crystal & symmetry & case & functional & energy relative to the unstrained cell [meV/atom] & shear stress [GPa] \\
\hline
FeAl & Pm-3m & +4.5% shear strain between [001] and [110] & EAM (force field) & 5.435 & 2.897 \\